formula; system; method; remark; quadrupole coupling C_Q of ¹⁷O [MHz]; field-gradient asymmetry η
InGaZnO4 in the amorphous phase; "O atom (bonded to 2 Ga and 1 Zn; 3.72 Å from the defect) at interstitial H (charge -1; as a hydroxyl; nearest metals Ga at 2.5 Å, In at 2.6 Å, Zn at 2.8 Å, Zn at 2.9 Å and In at 3.1 Å)"; DFT (r2SCAN); "such values missed their lab check; a learned potential made the glass; it may ionize in a larger cell; metals trap two of the electrons, and in HSE06 such forms are almost never as stable as charge +1"; 4.63; 0.84